Crystal	System	Functional	Remark	Thermodynamically stable charge state with the Fermi level at the Si valence band maximum [e]	Stable charge q with the Fermi energy at the bottom of the Si conduction band [e]
trivalent silicon bonded to three other Si atoms near the Si(001)/SiO₂ interface (nitrided SiO₂)	1.4 Å from interface 1 on the Si side	r2SCAN	one site in one model; shallow levels aren't counted	0.00	-1